Calculated properties

Calculations on O on Sb's site in GaAlSb2 (P-4m2) (an ordered alloy) with r2SCAN+rVV10 yield a d_min(O–Al), q = -1 of 1.73 Å and an O off-site displacement, q = -1 of 1.25 Å.